Q: What does PBEsol0 give for Sc<sub>4</sub>AlGaN<sub>6</sub> in C2/m, No. 12 (under biaxial strain of +0.8% in the (001) plane)?
A: The calculated band gap is 2.42 eV.